DFT results

Calculations on an O atom (bonded to 4 In; 3.58 Å from the defect) at an O vacancy (charge 0; the missing O was bonded to 3 In; nearest metals In at 1.7 Å, In at 1.8 Å, In at 2.1 Å, In at 3.5 Å and In at 3.8 Å) in non-crystalline In-Zn oxide of metal composition In:Zn = 5:1 with DFT (r2SCAN) (remark: not checked against measurements; a learned potential made the glass; it may ionize in a larger cell; with the core hole its sign may differ) yield an O 1s binding energy shift without final-state effects, relative to the O average in the defect-free film of 0.20 eV and an initial-state contribution to the O 1s binding energy shift, referenced to the same atom with no defect present of -0.19 eV.

With ωB97M-V/SMD//B3LYP-D4, we obtain for the intermediate in the aqueous cleavage of the Si-Br bond of Si(SiH3)3-Br (a cluster model of silicon after a halogen's etch) by H3PO4 (3 further explicit waters, etchant at 1 mol/L, associative path; at this point: adduct) a Wiberg bond index of the Si–Br bond to the leaving group of 0.26.